DFT results

| Compound | Space group | Case | Functional | Remark | Result |
|---|---|---|---|---|---|
| BiPd₂ZrS₆ | Pm, monoclinic | - | r2SCAN+rVV10 | - | ΔEf -0.8 eV atom⁻¹ |
| PrCuO₃ | Imma, orthorhombic | - | r2SCAN+U | 4f moments left out | net magnetic moment μ 0.0 μ_B/atom |
| mackinawite (FeS) | P4/nmm | - | r2SCAN+rVV10 | - | net magnetic moment μ 0.0 μ_B/atom |
| LiTlS₂ | P-3m1, trigonal | - | HSE | - | calculated E_gap 1.5 eV |
| Cd₇Fe₂₃O₄₀ | P1, triclinic | - | r2SCAN+U | - | highest magnetic moment on any atom 4.00 μB; magnetization 0.00 T; energetic preference for ferromagnetism over the lowest-lying alternative ordering -74 meV per magnetic atom |
| La4Mn3AlSi4B12 | C222 | double counting: fixed, kelvin: 600 | r2SCAN+DMFT at 600 K with a fixed double counting, paramagnetic | - | DMFT gap in the paramagnetic phase 0.0 eV; largest screened local moment along one axis from paramagnetic DMFT 2.62 μB; maximum DMFT instantaneous local moment √⟨m_z²⟩ 3.01 μB |
| Ag2TaNbTe5 | P-1 | - | r2SCAN+rVV10 | - | atomic volume 26 Å³ per atom |
| V₂CrB₅ | Cmcm, orthorhombic | - | r²SCAN | - | ΔEf -0.7 eV atom⁻¹ |